First-principles data

compound  symmetry  system  theory  remark  result
Au1 Nb3  #123  (110) surface plane, film 4.8 angstroms in thickness  HSE06  -  work function 4.3 eV
FrCuAs  C2/m  (010) surface, 6.2 Å film  PBEsol  -  density of states within about 0.2 eV of the Fermi level 0.610 states/eV per atom
Hf2 Pd1 Si2  #71  (100) surface plane, film 7.6 angstroms in thickness  LDA  doubtful: it includes the strain energy of another functional's geometry  surface energy 2.6 J/m2
Pt1 S4 Se2 Sn2  #8  2D form, 1-layer-thick film  rVV10  -  mean electron mass 0.84 m_e
Sn1 Ta2 Te6  #12  -  BEEF-vdW  -  energy of formation -0.2 eV/atom
Au2Cu3  -  (001) film, about 15 Å thick, with Pd for the outermost Au  LDA  -  work function 4.9 eV
Ge6SnSe8  R-3  sheet, 2 layers  LDA  -  electron affinity 4.9 eV
Cd4S3Te  R3m  (11-20) surface, 4.2 Å film  HISS+SOC  -  ionization energy 6.6 eV
Cd3 Se7 Zn4  #146  -  r2SCAN+D3(BJ)+SOC  -  calculated widest gap near the Fermi level 1.310 eV; calculated gap between filled and empty levels 1.310 eV
Mo5 Nb1 Ti1  #42  -  HSE06  -  calculated band gap 0.0 eV
Ir3 Si2  #164  (11-20) surface plane, film 4.0 angstroms in thickness  r²SCAN  -  surface energy 2.5 J/m2
Mn2 Ni4 Zn3  #12  (001) surface plane, film 22.1 angstroms in thickness  HISS  -  density of states within about 0.2 eV of the Fermi level 0.274 states/eV per atom; spin polarisation near the Fermi level -19.67 %; largest spin moment on one atom 4.160 μB